Compound, Case, Method, Remark, Enthalpy change from the free reactants at 298 K [kJ mol⁻¹]
product-side complex on the gas-phase ligand-exchange pathway from WOF4 + SiH2I2 to WOF3I + SiH2FI, singlet, PBE0-D3(BJ)//ωB97X-D3(BJ), not checked against measurements, -39.9